In experiments on unstrained MnAlGe (Cu2Sb type, P4/nmm), the ordered moment is 1.7 μB (for Mn, M(I) site). At the DFT (r2SCAN) level, Cu2Sb-type manganese aluminum germanide ([001] axis strained uniaxially by -2%) shows a density of states N(E) averaged over approximately EF ± 0.2 eV of 0.327 states/eV per atom, an electron spin polarization in an energy window around EF of 43.86 %, a maximum spin magnetic moment on a single atom of 2.564 Bohr magnetons, a strain energy per atom of 4.518 meV atom⁻¹ and a σ (uniaxial, tension positive) of -5.051 GPa.
According to r²SCAN+SOC, rhombohedral PdPtF₆ [R3̄] ([0001] axis strained uniaxially by -0.5%) has a density of states N(E) averaged over approximately EF ± 0.2 eV of 1.099 states/eV per atom.
At the DFT (r2SCAN) level, rhombohedral Nb₂Ru₃Co [R3̄m] (lattice fixed to that of Nb₂Fe₃Co) shows a density of states N(E) averaged over approximately EF ± 0.2 eV of 1.058 states/eV per atom.
At the DFT (PBEsol) level, tetragonal PdAuZn [I4mm] (+2.25% (001) biaxial strain) shows a density of states N(E) averaged over approximately EF ± 0.2 eV of 0.324 states/eV per atom, an average Fermi velocity of 8.221 10⁵ m/s, a strain energy per atom of 1.528 meV atom⁻¹ and a mean in-plane stress σ∥ (positive = tensile) of 0.215 GPa.
According to DFT (r2SCAN), hexagonal ordered Mg₀.₈₇₅Zn₀.₁₂₅ [P6̄m2] (remark: doubtful: the k-mesh, or the interpolation on it, may be too coarse) has a density of states N(E) averaged over approximately EF ± 0.2 eV of 0.273 states/eV per atom.
At the DFT (PBEsol) level, CaPtSiGe2 [I4mm] (+1.2% biaxial strain in the (110) plane) shows a density of states N(E) averaged over approximately EF ± 0.2 eV of 0.321 states/eV per atom, a strain energy per atom of 2.119 meV atom⁻¹ and a mean in-plane stress σ∥ (positive = tensile) of 1.550 GPa.
At the DFT (PBEsol) level, orthorhombic ordered BaPdSi₀.₅Ge₂.₅ [Amm2] (+2.4% [010]/[100] shear strain) shows a density of states N(E) averaged over approximately EF ± 0.2 eV of 0.352 states/eV per atom, a strain energy per atom of 0.807 meV atom⁻¹ and a tangential stress of 0.697 GPa.
According to DFT (r2SCAN), LaRh2SiAs [I4mm] has a density of states N(E) averaged over approximately EF ± 0.2 eV of 0.542 states/eV per atom, an isotropically averaged Drude plasma energy of 3.371 eV, an ab-plane unscreened plasma frequency of 2.929 eV, a Drude plasma energy ħω_p along the c axis of 4.114 eV, a ⟨ρλ⟩ (orientational average) of 16.70 10⁻¹⁶ Ω m² and a resistivity–mean free path product in the basal plane of 19.08 10⁻¹⁶ Ω m².
According to DFT (PBEsol), ZrPd2In [Fm-3m] has a density of states N(E) averaged over approximately EF ± 0.2 eV of 0.678 states/eV per atom, an average Fermi velocity of 3.928 10⁵ m/s, a Voigt–Reuss–Hill shear modulus of 38.08 GPa, a modulus of elasticity (Hill average) of 105.7 GPa, an elastic constant C11 of 178.9 GPa and an elastic constant C12 of 146.7 GPa.
At the SOGGA level, orthorhombic Ru₂CuAl₃ [Cmmm] (under an applied pressure of 5 GPa) shows a density of states N(E) averaged over approximately EF ± 0.2 eV of 0.308 states/eV per atom.
At the DFT (r2SCAN) level, orthorhombic AlSn₃Cu₂ [Fmm2] shows a density of states N(E) averaged over approximately EF ± 0.2 eV of 0.341 states/eV per atom.
At the HSE12 level, MoSi2-type Au₂Al (-0.5% (001) biaxial strain) shows a density of states N(E) averaged over approximately EF ± 0.2 eV of 0.197 states/eV per atom, an average Fermi velocity of 13.63 10⁵ m/s, a strain energy per atom of 0.509 meV atom⁻¹ and a mean in-plane stress σ∥ (positive = tensile) of -0.888 GPa.
According to DFT (r2SCAN), BaAuPb3 [I4mm] has a density of states N(E) averaged over approximately EF ± 0.2 eV of 0.341 states/eV per atom.
According to WC, NbO [R-3m] has a density of states N(E) averaged over approximately EF ± 0.2 eV of 0.462 states/eV per atom and an average Fermi velocity of 7.289 10⁵ m/s.
According to optB88-vdW, triclinic ZrAuCl₆ [P1̄] has a density of states N(E) averaged over approximately EF ± 0.2 eV of 0.569 states/eV per atom.
At the WC level, KAg2CuO2 [I4/mmm] shows a density of states N(E) averaged over approximately EF ± 0.2 eV of 0.135 states/eV per atom.
At the TPSS level, rhombohedral Au₂In₃Sn [R3m] shows a density of states N(E) averaged over approximately EF ± 0.2 eV of 0.361 states/eV per atom.
According to DFT (LDA), cubic ordered Nb₃Al₀.₅Ga₀.₅ [Pm3̄] has a density of states N(E) averaged over approximately EF ± 0.2 eV of 1.450 states/eV per atom.
According to vdW-DF3-opt2, trigonal La₃As₂P [P3̄m1] has a density of states N(E) averaged over approximately EF ± 0.2 eV of 0.102 states/eV per atom.
At the OFR2 level, tetragonal MgHf₂Sn [P4/mmm] shows a density of states N(E) averaged over approximately EF ± 0.2 eV of 0.724 states/eV per atom and an average Fermi velocity of 4.595 10⁵ m/s.
At the r²SCAN+SOC level, orthorhombic YRhAuCu [Pmmm] (lattice fixed to that of YRhAuAg) shows a density of states N(E) averaged over approximately EF ± 0.2 eV of 0.137 states/eV per atom.
According to DFT (r2SCAN), orthorhombic Ca₂NiCu [Amm2] has a density of states N(E) averaged over approximately EF ± 0.2 eV of 0.432 states/eV per atom, an average Fermi velocity of 5.039 10⁵ m/s, an isotropically averaged Drude plasma energy of 3.926 eV and a ⟨ρλ⟩ (orientational average) of 19.06 10⁻¹⁶ Ω m².
According to DFT (PBEsol), trigonal ordered GeSSe₀.₅Te₀.₅ [P3m1] (lattice fixed to that of Sn₂S₂SeTe) has a density of states N(E) averaged over approximately EF ± 0.2 eV of 0.710 states/eV per atom.
According to BEEF-vdW, orthorhombic Rh₃AsP [I2₁2₁2₁] (+2.4% (100) biaxial strain, out-of-plane dimension fixed) has a density of states N(E) averaged over approximately EF ± 0.2 eV of 0.568 states/eV per atom, a strain energy per atom of 20.58 meV atom⁻¹ and a mean in-plane stress σ∥ (positive = tensile) of 8.913 GPa.
According to DFT (LDA), orthorhombic IrGa₂ [Immm] (lattice fixed to that of IrAl₂) has a density of states N(E) averaged over approximately EF ± 0.2 eV of 0.229 states/eV per atom and an average Fermi velocity of 7.065 10⁵ m/s.
According to hybrid DFT (HSE06), rhombohedral Zr₃TaC₂N₂ [R3̄m] (-3% (0001) biaxial strain) has a density of states N(E) averaged over approximately EF ± 0.2 eV of 0.241 states/eV per atom, a strain energy per atom of 37.89 meV atom⁻¹ and a mean in-plane stress σ∥ (positive = tensile) of -17.99 GPa.
At the r²SCAN+SOC level, tetragonal Ti₂Ru₃Al [P4/mmm] shows a density of states N(E) averaged over approximately EF ± 0.2 eV of 0.418 states/eV per atom.
At the rev-vdW-DF2 level, TiMo3 [Fm-3m] shows a density of states N(E) averaged over approximately EF ± 0.2 eV of 0.786 states/eV per atom and an average Fermi velocity of 5.708 10⁵ m/s.
At the r²SCAN+SOC level, rhombohedral SrPtZn₂ [R3m] shows a density of states N(E) averaged over approximately EF ± 0.2 eV of 0.446 states/eV per atom and an average Fermi velocity of 6.128 10⁵ m/s.
According to DFT (r2SCAN), tetragonal La₂Rh₄NiPtB₂ [I4/mmm] has a density of states N(E) averaged over approximately EF ± 0.2 eV of 0.135 states/eV per atom.
According to PBEsol+SOC, tetragonal Cu₅Ni [P4/mmm] has a density of states N(E) averaged over approximately EF ± 0.2 eV of 0.473 states/eV per atom.
At the WC level, Ag5Sn [P-62m] shows a density of states N(E) averaged over approximately EF ± 0.2 eV of 0.320 states/eV per atom.